Simulation summary

According to r2SCAN+U, Ni2SiO5 (C2, no. 5) has a volumetric mass density of 3.80 g cm⁻³ and an energy relative to competing phases of 16 meV/atom.
According to DFT-HSE06, La5Ge8 (Fdd2) has a theoretical band-gap energy of 0.00 eV.